Simulation summary

Task: estimate the DFT-r2SCAN result for BiNi2Sc5 (#140) (remark: the magnetic order is undecided).
Answer: max. atomic moment 0.18 μ_B, saturation magnetic polarisation Js 0.08 T, magnitude of the spin polarization at the Fermi level 27 % and FM stabilisation energy against the most favourable competing order 0.0 meV per magnetic atom

Q: What does DFT-r2SCAN give for Al3FeLu2 (#166)?
A: The max. atomic moment is 2.72 μ_B, the saturation magnetic polarisation Js is 0.27 T, the magnitude of the spin polarization at the Fermi level is 18 % and the FM stabilisation energy against the most favourable competing order is 7 meV per magnetic atom.